crystal  space group  system  functional  remark  result
HfZrO4  Pc  Al on Zr's site next to Si on Hf's site, polar orthorhombic phase, Hf and Zr in alternate (001) planes, charge 0, spin 1/2, about C1 symmetry, nucleus: O with 2 Hf at 2.00 to 2.21 Å and 1 Zr at 2.14 Å, 2.87 Å from the atom with the most spin  DD-PBE0 on HSE06 geometries  a lower, rearranged state exists  isotropic ¹⁷O HFCC -4.52 MHz; axial component of the ¹⁷O hyperfine tensor, (A∥ − A_iso)/2 -4.26 MHz; ¹⁷O NQCC 1.62 MHz; spin density integrated over the atom's Voronoi cell 0.023 electrons
amorphous multicomponent oxide with In, Ga and Zn cations in a mole ratio of 3:1:1  -  O atom (neighbours Ga at 1.85 Å (which has 5 O), Zn at 2.06 Å (5 O), In at 2.11 Å (4 O), In at 2.20 Å (6 O); 3.53 Å from the defect) at an O vacancy holding one H (charge 0; as H on metal; the missing O was bonded to 3 In; nearest metals In at 2.0 Å, In at 2.1 Å, In at 2.1 Å, Ga at 3.5 Å and In at 3.8 Å)  DFT (r2SCAN)  not checked against measurements; a learned potential made the glass; it may ionize in a larger cell; this form is never the stable one in HSE06  contact hyperfine parameter for O-17 -101 MHz; smallest-magnitude principal value of the ¹⁷O hyperfine tensor -87.0 MHz; principal ¹⁷O HFCC (middle in magnitude) -88.0 MHz; ¹⁷O HFC tensor principal value of greatest magnitude -129 MHz
amorphous ternary oxide containing indium and gallium in a mole ratio of 1 to 1  -  O atom (bonded to 1 In and 2 Ga; 3.94 Å from the defect) at interstitial H (charge -1; as H on metal; nearest metals Ga at 1.5 Å, Ga at 1.7 Å, Ga at 2.9 Å, In at 3.0 Å and In at 3.3 Å)  DFT (r2SCAN)  not checked against measurements; a learned potential made the glass; usually not the lowest form at this charge; without the cell's charged background, about 0.2 eV higher per unit of positive charge; with the core hole its sign may differ  initial-state O 1s core-level binding energy shift relative to the O average in the defect-free film 0.13 eV; O 1s binding energy shift in the initial-state approximation, relative to the same atom without the defect 0.12 eV
amorphous ternary oxide containing gallium and zinc in a mole ratio of 1 to 1  -  Zn atom (bonded to 4 O; 3.90 Å from the defect) at an O vacancy (charge +2; the missing O was bonded to 2 Ga and 1 Zn; nearest metals Ga at 2.0 Å, Ga at 2.4 Å, Zn at 2.7 Å, Ga at 3.5 Å and Ga at 3.7 Å)  DFT (r2SCAN)  not checked against measurements; a learned potential made the glass; without the cell's charged background, about 0.2 eV higher per unit of positive charge; with the core hole its sign may differ  initial-state Zn 1s core-level binding energy shift relative to the Zn average in the defect-free film -0.12 eV; Zn 1s binding energy shift in the initial-state approximation, relative to the same atom without the defect -0.10 eV
hydroxylated (-111) surface of monoclinic HfO2 with 2.3 terminal OH/nm² and 2.3 bridging OH/nm²  -  band of the symmetric Hf-O stretch of OH bonded to two Hf (mixed with the bend of OH bonded to two Hf; Hf-O stretch of OH bonded to two Hf; 2 modes per cell) at the reacting site after the step O-H* + HfBr4 → O-HfBr3* + HBr, 1.3 nm² surface cell  r2SCAN+rVV10  such values missed their lab check in r2SCAN+rVV10; the product may have lower forms; less sure, as it couples to atoms that were held  intensity-weighted band centre (harmonic) 488 cm⁻¹; harmonic vibrational frequency upon H-to-D isotopic substitution 438 cm⁻¹
Sc2O3 in the amorphous state  -  one Ne atom  rev-vdW-DF2 on r2SCAN+rVV10 geometries  not checked against measurements; a learned potential made the glass; in some cells one of the path's saddles is unconfirmed, so the barrier may be too low, or a lower path may be missing, or the gas only turns or shifts at the saddle  5-cell median of the bottleneck energy on the easiest permeation path through the glass, relative to the permeant in vacuum 2.74 eV; 5-cell median of the bottleneck energy on the easiest diffusion path through the glass, relative to the most stable site 1.75 eV
O vacancy in the near-interface region of the SiO2/4H-SiC stack with polar interfaces, model 3  -  0.6 Å into the amorphous SiO2 from interface 2, the C face, (000-1), of 4H-SiC against SiO2, total charge 0, reaction: Si-C + H2O → Si-OH + H-C  HISS + transition-state theory with a kT/h prefactor  one path at one site in one model; the bonds that change differ from those named; may include a change elsewhere in the stack; not checked against measurements  lg(kf/s⁻¹), ZPE-corrected, at 125 °C -25.6; lg(kf/s⁻¹), ZPE-corrected, at 400 °C -9.6; base-10 logarithm of the reverse rate constant (s⁻¹) including zero-point energy at 125 °C -28.0; base-10 logarithm of the reverse rate constant (s⁻¹) including zero-point energy at 400 °C -11.1
amorphous ternary oxide containing indium and zinc in a mole ratio of 5 to 1  -  O atom (bonded to 4 In; 3.30 Å from the defect) at an O vacancy (charge +2; the missing O was bonded to 4 In; nearest metals In at 2.1 Å, In at 2.4 Å, In at 2.6 Å, In at 3.1 Å and In at 3.1 Å)  DFT (r2SCAN)  not checked against measurements; a learned potential made the glass; without the cell's charged background, about 0.2 eV higher per unit of positive charge; with the core hole its sign may differ  initial-state O 1s core-level binding energy shift relative to the O average in the defect-free film 0.44 eV; O 1s binding energy shift in the initial-state approximation, relative to the same atom without the defect 0.12 eV
vertically stacked bilayer of HfSSe over ZrS2 (HfSSe ordered S-Hf-Se from below) in AbC BcA stacking  -  site order bottom to top, uppercase = anion, coherently strained layers  rev-vdW-DF2  not checked against measurements  valence band edge Ev relative to the vacuum above the top surface -5.894 eV; conduction band edge with respect to the vacuum level above the slab -5.532 eV
a single Ti adatom at a close-packed step of Ni(100)  -  -  transition-state theory on r2SCAN+rVV10 with RPBE's prefactor  this method missed its lab check on barriers; the prefactor is assumed, and may be tenfold off  Γex per path for step descent at 25 °C 510 s⁻¹; Γex per path for step descent at 100 °C 47000 s⁻¹; Γex per path for step descent at 250 °C 8.1e+06 s⁻¹; Γex per path for step descent at 400 °C 1.4e+08 s⁻¹
B at an Ta site in a-TaC  -  unweighted average over sites  PBEsol on r2SCAN geometries  not checked against measurements; a learned potential made the glass; some hops differ from the host atom's; sites were chosen for an easy hop of the host's atom  energy gained on bringing a Ta vacancy from far away to a neighbouring site -0.07 eV; ΔEa vs Ta self-diffusion, vacancy hop (barrier difference − binding) -0.67 eV
clean RuO2(110) surface  -  ordered monolayer of the sulfonic acid C6H6O3S (R-SO3H → RSO3* + H*, R = phenyl, H* on a surface anion)  optB88-vdW on rev-vdW-DF2 geometries  not checked against measurements; r2SCAN+rVV10's magnetism here may be an artefact; a small difference, which magnifies errors; at one density or more, not every molecule is bonded to the surface; at one density or more, without spin, though the layer may be magnetic  ΔE per added molecule (3.40 → 5.10 molecules/nm², ΔE < 0 favorable) 0.1 eV